Calculated properties

r2SCAN+rVV10 predicts that a Cl atom (bonded to Mo; one of 4 alike) of intact adsorbed MoOCl4 on (0001)-oriented crystalline SiO₂ (α-quartz) with 9.7 geminal surface hydroxyls per nm² (adsorbed at a surface density of 0.70 × 10¹⁴ per cm²) has a bond distance R(Cl–Mo) of 2.32 Å and a perpendicular height above the outermost heavy atom of the adsorbate-free substrate of 2.0 Å.
r2SCAN meta-GGA gives chlorine at the oxygen position neighboring a hydrogen interstitial defect (Cl_O–Hᵢ) in corundum (aluminium oxide) (lowest-energy structure taken separately for each charge) (remark: not checked against measurements) a P_min (q = 0), lowest principal value of the elastic dipole tensor Pij (P > 0 for expansion) of 15.4 eV, a second-largest principal component of the elastic dipole tensor for charge state 0 (positive if the defect expands the lattice) of 28.7 eV and a maximum eigenvalue of the elastic dipole tensor Pij for q = 0 (positive = expansive) of 35.9 eV.
DD-r2SCAN predicts that iridium at the gallium position (Ir_Ga) in gallium(III) nitride (total magnetic moment 2 μB for q = 0 and 3 μB for q = -1) (remark: such barriers missed their lab check, and real ones can be far lower) has a classical barrier for electron capture at charge state 0 (configuration-coordinate diagram) of 0.03 eV, a Marcus barrier for electron capture in charge state 0 of 0.03 eV and an Eb (Marcus), hole capture, q = -1 of 1.48 eV.
TASK on r2SCAN+rVV10 geometries predicts that a zero-bias MIM junction of FE Hf₀.₅Zr₀.₅O₂(001) (Pca2_1) with Mo(110) on both sides (bcc molybdenum constrained to the film's in-plane cell, ordered alloy 8 cationic layers thick, one domain, sharp interfaces, 1/2 surplus hydrogen per outer-layer cation on the top-electrode side, polarization defined against cubic fluorite and pointing to that side) (remark: the same calculation in HSE06 missed its lab check) has a Schottky barrier for electrons ΦBn (P away from the contact) of 2.02 eV, a Schottky barrier for electrons ΦBn (P toward the contact) of 2.16 eV, a hole injection barrier at the electrode from which the polarization points away of 3.32 eV and a hole SBH at the interface on the head side of the polarization vector of 3.19 eV.
RPBE-D3//r2SCAN+rVV10 gives Sn(NMe2)4 adsorbed on bare Si(100), with buckled dimers (p(2×2)) (coverage 0.85 × 10¹⁴ cm⁻², molecular state) (remark: the same calculation in r2SCAN+rVV10 missed its lab check; at best metastable, as a reacted form is lower in r2SCAN+rVV10) a ΔE_ads (negative means binding) of -1.61 eV.
rev-vdW-DF2 predicts that CCHC(C)CHCCHC* dissociation into CCHC(C)CHC* and CHC* on Ru(101̄1) has a d(C–C) at the saddle point for the bond being cleaved of 1.93 Å, an imaginary frequency of the transition state (magnitude, rigid slab) of 275 cm⁻¹, a net Bader charge of the adsorbate at the transition state of -2.11 e and a zero-point energy contribution to the forward activation barrier of -0.08 eV.
optB88-vdW//rev-vdW-DF2 gives atomic O adsorbed on Si-terminated tetragonal MoSi2(112) (remark: the same calculation in rev-vdW-DF2 missed its lab check) a formation energy ΔEf with respect to gaseous H₂O and H₂ of -1.02 eV.
r2SCAN+rVV10 gives a MoS₂ multilayer with 4 layers in AbA BaB AbA BaB registry (stacking sequence read from the bottom up, capital letters denote anions) (remark: not checked against measurements) a mean on-site electrostatic potential of layer 2 with respect to that of layer 1 (layers labeled from the bottom) of 7.3 mV, an interlayer charge transfer (electrons moving from layer 1 up to layer 2) of -0.07 ×10¹² cm⁻², a mean on-site electrostatic potential of layer 3 with respect to that of layer 2 (layers labeled from the bottom) of 0.0 mV, an interlayer charge transfer (electrons moving from layer 2 up to layer 3) of 0.00 ×10¹² cm⁻², a mean on-site electrostatic potential of layer 4 with respect to that of layer 3 (layers labeled from the bottom) of -7.3 mV and an interlayer charge transfer (electrons moving from layer 3 up to layer 4) of 0.07 ×10¹² cm⁻².
HSE06 on r2SCAN geometries predicts that a Ga atom (bonded to 4 O; 3.96 Å from the defect) at interstitial H (charge -1; as a hydroxyl; nearest metals Ga at 2.5 Å, In at 2.6 Å, Zn at 2.8 Å, In at 3.0 Å and In at 3.1 Å) in a-InGaZnO₄ at a low density of 5.24 g/cm³ (remark: such values missed their lab check; a learned potential made the glass; metals trap two of the electrons, and in HSE06 such forms are almost never as stable as charge +1) has a gallium-71 quadrupolar coupling C_Q of -14.9 MHz.
ωB97M-V//r2SCAN+rVV10 predicts that EtSH adsorbed on amorphous Si2N2O with 1.7 NH2, 3.4 OH and 3.4 NH per nm² (coverage 0.85 × 10¹⁴ cm⁻², molecular state) (remark: not checked against measurements; one small patch, and a learned potential made the glass; the surface is metastable, as it has a lower form) has a ΔE_ads (negative means binding) of -0.55 eV.
RPBE gives a surface Al vacancy on Al-terminated Al₄Ca(101) (I4/mmm phase) (bulk-truncated surface, most stable termination) (remark: the same calculation in r2SCAN missed its lab check on pure metals' adatoms; this ideal face wouldn't be stable in equilibrium) a migration energy along [010] of 0.03 eV, a Q∥ (E_f + Em) for diffusion parallel to [010], stoichiometric crystal at 300 °C of 0.46 eV, an Em⊥, migration barrier perpendicular to the [010] direction of 0.52 eV and an Ea of diffusion ⊥ [010], formation energy included, stoichiometric crystal at 300 °C of 0.95 eV.
r2SCAN meta-GGA gives an O atom (bonded to 2 In, 1 Ga and 1 Zn; to 3 In and 1 Zn without the defect; 2.10 Å from the defect) at an O vacancy (charge +2; the missing O was bonded to 1 Ga and 2 Zn; nearest metals Zn at 2.0 Å, Ga at 2.1 Å, Zn at 2.3 Å, In at 3.5 Å and Ga at 3.6 Å) in amorphous In-Ga-Zn oxide (In:Ga:Zn = 4:2:3) (remark: not checked against measurements; a learned potential made the glass; without the cell's charged background, about 0.2 eV higher per unit of positive charge; with the core hole its sign may differ) an O 1s XPS binding energy shift (initial-state approximation) referenced to the mean of all O sites in the defect-free film of 0.44 eV and an O 1s binding energy shift in the initial-state approximation, relative to the same atom without the defect of 0.99 eV.
r2SCAN+rVV10 predicts that the reaction O-H* + MoO2Cl2 → O-MoOCl2(OH)* on amorphous TiO2 with 4.1 OH per nm² (1.46 nm² cell) (remark: one patch of a glass that a learned potential made) has a Bader partial charge on the reacting H atom in the transition-state structure of 0.63 e and a Bader partial charge on the reacting Mo atom in the transition-state structure of 2.57 e.
r2SCAN meta-GGA gives the coincidence interface of Rh(111) with Al-terminated α-Al2O3(0001) (periodic interface cell with 3:1 surface cells, 30° between the lattices, Al₂O₃ strain -2.2% × -2.2%) (remark: not checked against measurements; an idealized interface) a work of cleaving inside the Rh, leaving its interfacial layer attached of 4.58 J m-2.
RPBE on rescaled r2SCAN geometries predicts that a freestanding 0.73 nm (111) film of molybdenum (space group Im3̄m) (8-atomic-layer film with current flowing along [101̄] at 300 K) (remark: not checked against measurements) has a ballistic conductance per unit width of 7.13 G₀/nm, a Sharvin conductance per unit cross section GSh/A of 0.753 ×10¹⁵ S/m², a ballistic conductance per unit area relative to bulk of 0.645 and a (σ/τ)/(σ/τ)_bulk at equal constant τ of 0.249.
PBE0-D3(BJ)//ωB97X-D3(BJ) predicts that gaseous FeF(CO)3 (name: tricarbonylfluoroiron) (remark: not checked against measurements; a ground state's spin is unsure) has an IE_v of 8.22 eV, an adiabatic ionization energy of 7.68 eV, a vertical electron affinity of 1.80 eV and an electron affinity (adiabatic) of 2.42 eV.
RPBE//rev-vdW-DF2 predicts that SiCl₂N(C(CH₃)(NCH₃))(CH₃)* on Ni-terminated δ-Ni₂Si(100) (b < a < c setting) (remark: the same calculation in rev-vdW-DF2 missed its lab check) has a formation energy referenced to gas-phase CH₄, NH₃, SiH₄, HCl and H₂ of 2.77 eV.
transition-state theory on CCSD(T)//PBE0-D3(BJ) gives the gas-phase reaction SiH3(nPr) → SiH4 + propene (remark: not checked against measurements) a log10[k∞(200 °C)/s⁻¹] of -22.6, a log10[k∞(300 °C)/s⁻¹] of -16.4 and a log10[k∞(400 °C)/s⁻¹] of -12.0.
PBEsol ΔSCF on r2SCAN+rVV10 geometries gives a surface Ni atom (bonded to 4 Si, and to Cl of the adsorbate; 0.1 Å above the adsorbate-free surface's top heavy atom; one of 2 alike) beside reacted MoCl5 (split into Cl4Mo (on Ni and Si) and Cl (on Si)) on bare (010) surface of NiSi (space group Pnma, b < a and b < c) (adsorbed at a surface density of 0.89 × 10¹⁴ per cm²) (remark: its lab check passed, but had no case like this; the thin slab distorts; the surface is metastable, as it has a lower form; its calibration, in a metal, may not carry over; other products may be lower) a Ni 2p3/2 core-level binding energy (CLBE, Fermi-level reference, aligned to one measured peak) of 852.75 eV.
DFT (PBEsol) gives Ti-for-Hf substitution in a monoclinic HfO₂(010) stack with TiN(001) electrodes on both sides and 3.7 extra O per nm² (in monoclinic HfO₂, 3.2 Å from the outermost electrode layer at interface 1, site with 6 O nearest neighbours, areal density 9.4×10¹³ cm⁻²) (remark: one site in one model; not checked against measurements) a formation energy at the electrode's Fermi level (against hcp Ti and hcp Hf) of 1.20 eV.
ωB97M-V//ωB97X-D3(BJ) gives gaseous (CH3)3CCCHC(O)C(CH3)3 (remark: not checked against measurements) an adiabatic ionization energy of 6.85 eV.
rev-vdW-DF2 gives substitutional C at the Si site 0.4 Å below the Sc-terminated ScSi(010) surface (axes c < a < b) (remark: this method missed its lab check on pure metals; reference state: run without spin, though it may be magnetic) an energy change on moving the impurity to this site from an equivalent site 5.4 Å below the surface of -0.07 eV.
rev-vdW-DF2//r2SCAN+rVV10 gives the reaction Sn* + 2 AlCl3(g) → [2 Al in Sn's place, with 2 Cl adsorbed]* + SnCl4(g) at a top Sn atom (originally bonded to 5 O) on clean rutile SnO₂(110) surface (1.29 nm² supercell) (remark: not checked against measurements; sensitive to the slab's thickness; the new atom lies far from the old one's site) a conversion energy ΔE_conv of -4.49 eV.
RPBE predicts that one W adatom on W(110) with substitutional Bi at x = 0.25 in the first atomic layer (remark: the same calculation in r2SCAN+rVV10 missed its lab check on metal adatoms; the adatom is metastable, as it's lower once it enters or rearranges the surface; the added element's arrangement is assumed) has an energy change on adsorbing an isolated atom on the surface (negative if bound) of -5.253 eV.